{"compound": "bare Ru(0001)", "system": "surface Ru atom (bonded to 9 Ru, and to N and Si of the adsorbate; level with the adsorbate-free surface's top heavy atom) beside reacted SiH3(NEt2) (split into C4H10NSi (on Ru) and 3 × H (on Ru)), coverage 0.99 per nm²", "method": "RPBE ΔSCF on r2SCAN+rVV10 geometries", "remark": "its lab check passed, but had no case like this; other products may be lower", "Ru 3d5/2 core-level binding energy relative to EF (calibrated against one experimental peak) [eV]": 279.86, "XPS chemical shift of Ru 3d5/2 from the substrate component [eV]": -0.14}